Computed values

## WSiC₂ in #156
DFT (PBEsol) results
cell volume per atom: 11.4 A^3/atom

## MnFe₂Ni₃ in #10
MEAM (force field) results
cell volume per atom: 11.6 A^3/atom

## Pb₃ZnSeTe₃ in #160
AM05 results
cell volume per atom: 38.6 A^3/atom

## Pr2Pd9Ni12Ge6 in Fm-3m
DFT (PBE) results
cell volume per atom: 15.0 A^3/atom

## MgNb₃ in #223, +2% biaxial strain in the (001) plane
PET-OMat-S (machine-learned potential) results
cell volume per atom: 18.9 A^3/atom

## Ca₂FeTaO₆ in #123
PET-OMat-S (machine-learned potential) results
cell volume per atom: 12.6 A^3/atom

## Sm4FeIn in F-43m
DFT (PBE) results
cell volume per atom: 26.9 A^3/atom

## CaZn5 in P6/mmm
DFT (PBEsol) results
cell volume per atom: 16.8 A^3/atom